DFT results

Task: estimate the PBEsol on HSE06 geometries result for P_Si–Va_C in 4H-silicon carbide [P6₃mc] (4H polytype, charge +2, spin 1/2, on the quasi-cubic site of C and the quasi-cubic site of Si, about C3v symmetry, nucleus: C with 4 Si at 1.85 to 1.90 Å, 4.87 Å from the atom with the most spin, mean of 3 alike).
Answer: carbon-13 contact hyperfine coupling 11.6 MHz, ¹³C anisotropic hyperfine parameter b (A∥ = a + 2b) 2.79 MHz and N↑ − N↓ in the atom's Voronoi cell 0.028 electrons

Q: What does PBEsol on HSE06 geometries give for Cᵢ–Hᵢ in cubic diamond (carbon) (charge 0, spin 1/2, about Cs symmetry, nucleus: C with 4 C at 1.44 to 1.58 Å, 2.23 Å from the atom with the most spin, mean of 2 alike)?
A: The carbon-13 contact hyperfine coupling is 61.9 MHz, the ¹³C anisotropic hyperfine parameter b (A∥ = a + 2b) is 5.72 MHz and the N↑ − N↓ in the atom's Voronoi cell is 0.043 electrons.

Q: What does r2SCAN on HSE06 geometries give for Cᵢ–Fᵢ in Si (silicon) (charge 0, spin 1/2, about Cs symmetry, nucleus: C with 3 Si at 1.79 to 1.87 Å, part of the defect and with the most spin) (remark: sensitive to the k-mesh; in a test radical the isotropic part was over 25% off the all-electron value)?
A: The carbon-13 contact hyperfine coupling is 104 MHz and the ¹³C anisotropic hyperfine parameter b (A∥ = a + 2b) is 51.3 MHz.